{"formula": "Ag16Cd7Ge8TcTe8Se24", "sg": "#8", "xc": "r²SCAN", "V/N [Å³/atom]": 28}
{"formula": "ZnAuTi6", "sg": "#200", "xc": "r²SCAN", "rigidity modulus [GPa]": 68, "Young's modulus E [GPa]": 174}
{"formula": "InNi2O4", "sg": "#227", "xc": "r²SCAN", "max. atomic moment [μ_B]": 1.32, "volume magnetization μ_0M [T]": 0.46, "modulus of the electron spin polarization P(E_F) [%]": 100, "ferromagnetic stabilization energy relative to the lowest competing magnetic order [meV per magnetic atom]": 10}
{"formula": "TiHfN", "sg": "#164", "xc": "r²SCAN", "net magnetic moment μ [Bohr magnetons per atom]": 0.0}
{"formula": "Fe2ZrSi2", "sg": "#139", "case": "(105) slab, spin polarization neglected", "xc": "r²SCAN", "workfunction [eV]": 4.4}
{"formula": "Ta2Te", "sg": "#129", "xc": "r2SCAN+rVV10", "elongation of the equilibrium crystal habit": 1, "flatness of the equilibrium crystal shape": 4.94, "surface area fraction of the dominant form on the equilibrium crystal shape [%]": 69, "mean specific surface energy of the Wulff polyhedron [J m-2]": 0.59, "energy of formation of a 5 nm nanocrystal [eV atom⁻¹]": -0.105, "sphericity Ψ of the equilibrium particle shape": 0.62}
{"formula": "NbCrCaSrO6", "sg": "#7", "case": "neutral O vacancy defect (Vac_O)", "xc": "r2SCAN+U", "vacancy-induced Δμ_tot [μ_B]": 0.00}
{"formula": "Ni12FeGe3", "sg": "#229", "xc": "r²SCAN", "heat of formation [eV atom⁻¹]": -0.2}
{"formula": "InRhSc", "sg": "#189", "xc": "r2SCAN+rVV10", "V/N [Å³/atom]": 18}
{"formula": "tetragonal Heusler SnFeRh2", "case": "(213) slab", "xc": "r²SCAN", "workfunction [eV]": 4.4}
{"formula": "Cr5Si", "sg": "#164", "case": "(01-12) slab, spin polarization neglected", "xc": "GGA-PBEsol", "workfunction [eV]": 4.9}
{"formula": "B1 magnesium selenide", "xc": "DD-RSH-CAM", "calculated fundamental gap at the DD-RSH-CAM level [eV]": 3.10, "expt.": "MgSe (zinc blende, F-43m): band gap = 4.05 eV (300 K)"}